Calculated properties

According to HSE06, Ta2Mo5C3N4 (P-6m2) has an incompressibility of 370 GPa.
According to r2SCAN, Mg2PbSe2Te (Cmc2_1) has an incompressibility of 38 GPa.
According to PBEsol, Na2AgCl3 (C2/m) has an incompressibility of 34 GPa.
According to Stillinger-Weber (force field), Zn7S3Te3Se (Cm) has an incompressibility of 87 GPa.
According to r2SCAN, CsRbAu2S4 (P4/m) has an incompressibility of 27 GPa.
According to r2SCAN, GaB3P4 (Amm2) has an incompressibility of 127 GPa.
According to PBEsol, PdSeI2 (P-1) has an incompressibility of 20 GPa.
According to PBEsol, MgMnBi2S4Br2 (C2/m) (remark: not the ground state) has an incompressibility of 46 GPa.